AsCu2 (space group No. 129)
functional: r2SCAN+rVV10
formation energy: 0.00 eV/atom

Cu3GdO7Sr2 (space group No. 47)
functional: r2SCAN+U
formation energy: -2.08 eV/atom